Calculated properties

## NaCl-type HoS(100)/hexagonal WSe₂(0001)
r2SCAN+rVV10 with HSE06 band edges results
remark: this method failed a lab check: a barrier's change between two metals on one substrate; 4f levels left out
electron barrier height: 0.37 eV
hole barrier height: 1.04 eV

## Ta₃Au/N-terminated diamond(111)
r2SCAN with HSE06 band edges results
remark: this method failed its lab check
electron barrier height: 0.51 eV
hole barrier height: 4.79 eV

## Zr5Si3 on Si(111), with segregated Mg
r2SCAN with HSE06 band edges results
remark: this method failed its lab check
electron barrier height: 0.38 eV
hole barrier height: 0.73 eV

## LaIr₂/AlSb(110)
r2SCAN with HSE06 band edges results
remark: this method failed its lab check
electron barrier height: 1.03 eV
hole barrier height: 0.54 eV

## VSe₂ contact to PdSe₂ monolayer
r2SCAN+rVV10 with HSE06 band edges results
remark: this method failed a lab check: a barrier's change between two contacts, against spectra
electron barrier height: 1.454 eV
hole barrier height: 0.791 eV

## ScCu₂Ga/Ga₂AsP(110)
r2SCAN with HSE06 band edges results
remark: this method failed its lab check
electron barrier height: 0.79 eV
hole barrier height: 1.02 eV

## Nb₃Au/AlN(10-10)
r2SCAN with HSE06 band edges results
remark: this method failed its lab check
electron barrier height: 2.55 eV
hole barrier height: 3.06 eV

## P21/c MoO2(010) on R-3c TeO3(0001)
r2SCAN+rVV10 with HSE06 band edges results
remark: this method failed a lab check: a barrier's change between two metals on one substrate
electron barrier height: -0.29 eV
hole barrier height: 3.44 eV

## orthorhombic MoP₂(010)/orthorhombic AlInN₂(100) [wurtzite (11-20)]
r2SCAN+rVV10 with HSE06 band edges results
remark: this method failed a lab check: a barrier's change between two metals on one substrate
electron barrier height: 0.68 eV
hole barrier height: 1.83 eV

## monolayer SnO on PtTe2
r2SCAN+rVV10 with HSE06 band edges results
remark: this method failed a lab check: a barrier's change between two contacts, against spectra
electron barrier height: 2.013 eV
hole barrier height: 1.976 eV

## HfRh/N-terminated diamond(110)
r2SCAN with HSE06 band edges results
remark: this method failed its lab check
electron barrier height: 2.46 eV
hole barrier height: 2.84 eV

## WN/GaP(001)
r2SCAN with HSE06 band edges results
remark: this method failed its lab check
electron barrier height: 0.60 eV
hole barrier height: 1.63 eV

## Sc5Si3 on Si(001), with segregated La
r2SCAN with HSE06 band edges results
remark: this method failed its lab check
electron barrier height: 0.17 eV
hole barrier height: 0.94 eV

## PtSn2 on ZnO(0001)
r2SCAN with HSE06 band edges results
remark: this method failed its lab check
electron barrier height: -0.27 eV
hole barrier height: 2.77 eV

## interstitial Cu at the NiGe(001)/Ge(001) interface, 1.03×10¹⁴ per cm²
DFT-HSE06 results
remark: another sort of site lies lower; the Fermi level reaches a band edge; an idealized interface; the same calculation in r2SCAN failed its lab check
Φ_Bn: 0.68 eV
hole barrier height: 0.06 eV

## TaSi₂/AlGaN₂(10-10)
r2SCAN with HSE06 band edges results
remark: this method failed its lab check
electron barrier height: 1.53 eV
hole barrier height: 2.66 eV

## cubic ScSb(100)/tetragonal PbTiO₃(210)
r2SCAN+rVV10 with HSE06 band edges results
remark: this method failed a lab check: a barrier's change between two metals on one substrate
electron barrier height: 0.38 eV
hole barrier height: 2.48 eV

## MoSi₂(110) contact to MoSi₂N₄ monolayer
r2SCAN+rVV10 with HSE06 band edges results
remark: this method failed a lab check: a barrier's change between two contacts, against spectra
electron barrier height: 0.205 eV
hole barrier height: 2.172 eV

## hexagonal Nd(0001)/tetragonal BaMoO₄(101)
r2SCAN+rVV10 with HSE06 band edges results
remark: this method failed a lab check: a barrier's change between two metals on one substrate; 4f levels left out
electron barrier height: 0.54 eV
hole barrier height: 4.98 eV

## Cu(100) contact to ZrSe₂ monolayer
r2SCAN+rVV10 with HSE06 band edges results
remark: this method failed a lab check: a barrier's change between two contacts, against spectra
electron barrier height: 0.261 eV
hole barrier height: 0.781 eV

## cubic YMg(100)/SiO₂(101) [P4₃2₁2]
r2SCAN+rVV10 with HSE06 band edges results
remark: this method failed a lab check: a barrier's change between two metals on one substrate
electron barrier height: 2.06 eV
hole barrier height: 5.53 eV

## YGe/AlN(0001)
r2SCAN with HSE06 band edges results
remark: this method failed its lab check
electron barrier height: 2.17 eV
hole barrier height: 3.44 eV

## Au/GaAs junction with both sides (001)-oriented
DFT-r2SCAN results
remark: an idealized interface; this method failed its lab check on Si and Ge
Φ_Bn: 0.60 eV
hole barrier height: 0.36 eV

## P63/mmc Mg(0001) on P4/nmm AgLaOS(001)
r2SCAN+rVV10 with HSE06 band edges results
remark: this method failed a lab check: a barrier's change between two metals on one substrate
electron barrier height: 1.02 eV
hole barrier height: 1.38 eV